Computed values

r2SCAN predicts that BaO3Ti (space group C2/c, No. 15) has a mean electron effective mass of 15.00 m_e. In experiments on BaO3Ti (phase not stated), the electron mass is 10 m_e (smallest effective mass, slightly oxygen-deficient).
r²SCAN+U shifted to the HSE06 gap predicts that CrCsF6Sr (space group Imma, No. 74) has an onset of direct absorption at 1 per μm of 6.93 eV, a theoretical onset above band gap of 1.68 eV, an onset of direct absorption at 10 per μm of 8.12 eV, a direct absorption at 589 nm of 0.00 per μm and an efficiency of an ideal solar cell 0.5 μm thick by direct absorption of 0.0 %.
r2SCAN gives Al4CuPt (space group P4/mmm, No. 123) a wavelength (dip in reflectance) of 470 nm and a reflectance (dip in reflectance) of 26 %.
r2SCAN predicts that Ca2Pd6As2P3 (space group I4/mmm) has a nearest neighbours (As–P) of 2.31 Å, a nearest neighbours (Pd–P) of 2.46 Å and a nearest neighbours (Ca–P) of 3.15 Å.
r²SCAN+rVV10 predicts that PdSb4 (space group P2_1/c, No. 14) has a wavelength (dip in reflectance) of 550 nm and a reflectance (dip in reflectance) of 55 %.
r2SCAN gives Au5La4Pd3 (space group Pm, No. 6) (remark: metallic, and in good metals electrons carry most of the heat) a bulk over shear modulus of 4.14, a longitudinal sound speed of 3.15 km/s, a transverse sound speed of 1.35 km/s, a mean sound speed of 1.52 km/s, a Debye temperature of 160 K and a minimum lattice thermal conductivity of 0.40 W/(m K).
r2SCAN predicts that CGaNbTa (space group P6_3mc, No. 186) has an absorption of a small sphere in water (400 to 700 nm) of 11 μm²/μm³ and an absorption of a small sphere in water (700 to 1350 nm) of 5.8 μm²/μm³.
r2SCAN predicts that Ge2ScZr (space group P2/c, No. 13) has an electrons per atom (filled shells, Ge 4p) of 3.0 and a band centre from the Fermi level (filled shells, Ge 4p) of -3.18 eV.
r²SCAN shifted to the HSE06 gap predicts that Ca2LaNbO6 (space group Pc, No. 7) has a refractive index at long wavelengths of 2.02, an electronic permittivity of 4.09, a refractive index at 589 nm of 2.07, a birefringence at long wavelengths of 0.038, a birefringence at 589 nm of 0.041 and a Abbe number of 33.
r2SCAN predicts that 6H-perovskite Ba3O9Os2Zn has a mean electron effective mass of 8.90 m_e.
r²SCAN+U gives Br6CsGaU (space group P-31c, No. 163) a theoretical least direct gap of 1.50 eV and a theoretical band gap with spin-orbit coupling of 1.26 eV.
r2SCAN gives NbTa (space group Pm-3m, No. 221) an elastic constant (C11) of 265 GPa, an elastic constant (C12) of 151 GPa and an elastic constant (C44) of 45.0 GPa.
r²SCAN+rVV10 predicts that La5Np2S12 (space group C2/m) has a net spin moment (with spin-orbit coupling) of 4.74 μB per formula unit.
r2SCAN gives Al9Ir8Ti13 (space group R3m, No. 160) a magnetisation of 0.024 T and a spin polarisation at Fermi level of 2 %.
r2SCAN predicts that PPd6Sb2 (space group P-62m, No. 189) has a mean Bader basin volume (Pd) of 16.5 Å³, a mean Bader basin volume (Sb) of 18.6 Å³ and a mean Bader basin volume (P) of 13.0 Å³.
r2SCAN predicts that RhSn (space group P6/mmm, No. 191) has a theoretical band gap with spin-orbit coupling of 0.00 eV.
r2SCAN gives GaMg2Sn2 (space group Cmc2_1, No. 36) a volume of 22.9 Å³/atom.
r2SCAN predicts that BCu2LaRh2 (space group Cmm2, No. 35) has a width of hyperbolic range of 0.00 eV and a mean interband ε2 from 800 to 2500 nm of 40.
r2SCAN predicts that BaIn6Ir (space group P4/mmm, No. 123) has an elastic constant (C11) of 102 GPa, an elastic constant (C12) of 38.2 GPa, an elastic constant (C13) of 43.1 GPa, an elastic constant (C33) of 92.4 GPa, an elastic constant (C44) of 27.9 GPa and an elastic constant (C66) of 31.4 GPa.
r2SCAN predicts that Au3Mg8Sn2 (space group Cmmm, No. 65) has an interband ε2 (0.5 eV) of 46, an interband ε2 (0.75 eV) of 39, an interband ε2 (1 eV) of 46, an interband ε2 (1.25 eV) of 31, an interband ε2 (1.5 eV) of 22 and an interband ε2 (2 eV) of 15.
HSE06 gives low-cristobalite AlPO4 (space group C2221) a theoretical least direct gap of 7.46 eV and a theoretical band gap with spin-orbit coupling of 7.46 eV. In experiments on AlPO4 (phase not stated), the optical gap is 8.1 eV.
r²SCAN+rVV10 gives SrPtBi2 (space group Cmmm) a resistivity times mean free path along worst axis of 53.1 ×10⁻¹⁶ Ω m².
r2SCAN gives BePt4Si3Th2 (space group P-4m2, No. 115) a field gradient Vzz (Th) of 9.68 ×10²¹ V/m², a field gradient's asymmetry (Th) of 0.45, a quadrupole coupling size (Th) of 728 MHz, a highest NQR line (Th) of 211 MHz, a field gradient Vzz (Be) of -0.11 ×10²¹ V/m² and a field gradient's asymmetry (Be) of 0.00.
r²SCAN+rVV10 predicts that C10H8Br2Cl2CuN2 (space group P2_1/c, No. 14) has an energy above hull of 294 meV/atom, a cohesive energy of 4.70 eV/atom and a density of 2.41 g/cm³.
r2SCAN predicts that Mo4NiZr9 (space group P6_3/mmc, No. 194) has a shear modulus of 38.9 GPa, a Young's modulus of 106 GPa, a Poisson ratio of 0.37, a density of 7.42 g/cm³, a hydrostatic bulk modulus of 135 GPa and a universal anisotropy index of 0.03.
r2SCAN gives Mn3Pd12Sb (space group P4/mmm) a volume of 15.2 Å³/atom.
r²SCAN + SOC gives LuN2Sc (space group R-3m, No. 166) a valence spin splitting of 0.00 meV, a valence spin splitting coefficient α of 0.00 eV Å, a conduction spin splitting of 0.00 meV and a conduction spin splitting coefficient α of 0.00 eV Å.
r²SCAN+rVV10 predicts that Cl3RhTe6 (space group R-3c, No. 167) has an electron mass (in the ab plane) of 1.4 m_e and an electron mass (along c) of 0.58 m_e.
r²SCAN shifted to the HSE06 gap gives N2TiZn (space group I-42d, No. 122) a refractive index at 589 nm (across c) of 2.72 and a refractive index at 589 nm (along c) of 2.80.
r2SCAN predicts that Al2Au2Sm (space group P4/nmm, No. 129) has a reflectance (450 nm) of 42 %, a reflectance (550 nm) of 46 %, a reflectance (633 nm) of 56 % and a reflectance (650 nm) of 58 %.
r2SCAN predicts that N2RhTi4 (space group Cmcm, No. 63) has a plasma frequency of 3.13 eV, a rms Fermi velocity of 3.36 ×10⁵ m/s, a resistivity times mean free path of 17.6 ×10⁻¹⁶ Ω m², a lowest plasma frequency of 2.09 eV, a highest plasma frequency of 3.74 eV and a resistivity times mean free path along best axis of 12.9 ×10⁻¹⁶ Ω m².
r²SCAN+rVV10 shifted to the HSE06 gap predicts that C15H17FN2O5 (space group P2_1, No. 4) has an onset of direct absorption at 1 per μm of 3.80 eV, a theoretical onset above band gap of 0.11 eV, an onset of direct absorption at 10 per μm of 6.17 eV, a direct absorption at 589 nm of 0.00 per μm and an efficiency of an ideal solar cell 0.5 μm thick by direct absorption of 0.3 %.